- Zn2HgMgS4 [I-42m, no. 121], lithium dopant on a mercury site (Li_{Hg}), at the defect's most favorable μ limit: r2SCAN with HSE06 band edges (remark: further charges may be stable) formation energy with Fermi level in mid gap 0.13 eV